First-principles data

MgSc2HfN4 [P2/m] (+1% uniaxial strain along [100]) was studied in r2SCAN meta-GGA, where its energy relative to the unstrained cell equals 1.388 meV/atom and its uniaxial stress, positive in tension equals 3.921 GPa.

Within r2SCAN meta-GGA, ZnCu2SiS2Se2 [Fmm2] (ε_biax = -1% in the (001) plane) is found to have an energy relative to the unstrained cell of 1.225 meV/atom and a mean in-plane stress, positive in tension of -1.025 GPa.

Within r2SCAN meta-GGA, ordered Mg0.5Zn0.5S0.75Te0.25 [Amm2] (ε_[010] = -3.6%, uniaxial) is found to have an energy relative to the unstrained cell of 6.962 meV/atom and a uniaxial stress, positive in tension of -2.686 GPa.

ordered AgGaS0.5Se1.5 [C2] (ε_biax = +1.6% in the (001) plane) was studied in N12, where its energy relative to the unstrained cell equals 2.706 meV/atom and its mean in-plane stress, positive in tension equals 1.259 GPa.

Within DFT (PBEsol), LaSrAsS [R3m] ([11-20]–[0001] shear strain: +1.8%) is found to have an energy relative to the unstrained cell of 1.244 meV/atom and a shear stress of 0.794 GPa.

Within GFN1-xTB (tight binding), ordered Ga0.75Al0.25P0.25As0.75 [Amm2] (ε_biax = +1.5% in the (001) plane) is found to have an energy relative to the unstrained cell of 2.574 meV/atom and a mean in-plane stress, positive in tension of 1.182 GPa.

Within r2SCAN meta-GGA, ZnCuPdLa [R3m] (ε_biax = -3.6% in the (11-20) plane) (remark: doubtful: two programs disagree under PBEsol) is found to have an energy relative to the unstrained cell of 21.02 meV/atom.

SnCdAg2STe3 [Cm] (-3% uniaxial deformation along [010], cell otherwise fixed) was studied in DFT (PBEsol), where its energy relative to the unstrained cell equals 6.297 meV/atom and its uniaxial stress, positive in tension equals -2.228 GPa.

Cd3PBrI2 [Pm] (+1.5% uniaxial strain along [010]) was studied in DFT (PBEsol), where its energy relative to the unstrained cell equals 0.812 meV/atom and its uniaxial stress, positive in tension equals 0.506 GPa.

α-PbO2-type TiO2 (ε_[010] = +2.4%, uniaxial) was studied in SevenNet-0 (machine-learned potential), where its energy relative to the unstrained cell equals 2.851 meV/atom and its uniaxial stress, positive in tension equals 3.603 GPa.

VRh [Cmmm] (+0.8% uniaxial strain along [001]) was studied in SevenNet-l3i5 (machine-learned potential), where its energy relative to the unstrained cell equals 0.402 meV/atom and its uniaxial stress, positive in tension equals 1.163 GPa.

ordered Ga0.2Al0.8P0.4As0.6 [I-4m2] (ε_[110] = -0.75%, uniaxial) was studied in r2SCAN meta-GGA, where its energy relative to the unstrained cell equals 0.333 meV/atom and its uniaxial stress, positive in tension equals -0.646 GPa.

Within DFT (PBEsol), reidite-type HfSiO4 ((110) plane strained biaxially by +2.4%, remaining dimensions unchanged) is found to have an energy relative to the unstrained cell of 18.43 meV/atom and a mean in-plane stress, positive in tension of 11.97 GPa.

cubic antiperovskite PbSr3O ((110) plane strained biaxially by +2%, remaining dimensions unchanged) was studied in DFT (PBEsol), where its energy relative to the unstrained cell equals 7.393 meV/atom and its mean in-plane stress, positive in tension equals 2.130 GPa.

chalcopyrite InCuS2 [I-42d] (ε_biax = -3% in the (100) plane) was studied in PET-MAD-S 1.6 (machine-learned potential), where its energy relative to the unstrained cell equals 7.233 meV/atom and its mean in-plane stress, positive in tension equals -1.911 GPa.

Within CHGNet 0.3.0 (machine-learned potential), tetragonal YC2 [I4/mmm] (ε_[110] = -2%, uniaxial) is found to have an energy relative to the unstrained cell of 2.594 meV/atom and a uniaxial stress, positive in tension of -3.316 GPa.

ordered Mg0.5Cd0.5Te [R3m] (ε_[0001] = -1%, uniaxial) was studied in BEEF-vdW, where its energy relative to the unstrained cell equals 0.546 meV/atom and its uniaxial stress, positive in tension equals -0.431 GPa.

Within vdW-DF3-opt2, Rb2ZrClI3Br2 [Cm] (+3% uniaxial strain along [001], other dimensions held) is found to have an energy relative to the unstrained cell of 2.375 meV/atom and a uniaxial stress, positive in tension of 0.667 GPa.

Within vdW-DF2, Mg5BaP4 [P-3m1] (+2.25% uniaxial deformation along [1-100], cell otherwise fixed) is found to have an energy relative to the unstrained cell of 2.957 meV/atom and a uniaxial stress, positive in tension of 1.821 GPa.

ordered SrRu2SiAs0.5P0.5 [Amm2] (ε_[010] = -3%, uniaxial) was studied in r2SCAN+D3(BJ) (remark: doubtful), where its energy relative to the unstrained cell equals 13.46 meV/atom.

ordered AlP0.5As0.5 [P-4m2] (ε_biax = -1% in the (110) plane) was studied in PBEsol+D3, where its energy relative to the unstrained cell equals 1.600 meV/atom and its mean in-plane stress, positive in tension equals -1.188 GPa.

BeO [P42/mnm] (ε_biax = +2.4% in the (100) plane) was studied in Tersoff (force field), where its energy relative to the unstrained cell equals 13.05 meV/atom and its mean in-plane stress, positive in tension equals 10.52 GPa.

GaInZn4O7 [P63/mmc] (ε_[1-100] = +3%, uniaxial) was studied in DFT (PBEsol), where its energy relative to the unstrained cell equals 4.636 meV/atom and its uniaxial stress, positive in tension equals 4.301 GPa.

Within WC, ordered In0.25Al0.75N [P3m1] (ε_biax = +0.8% in the (0001) plane) is found to have an energy relative to the unstrained cell of 1.710 meV/atom and a mean in-plane stress, positive in tension of 2.873 GPa.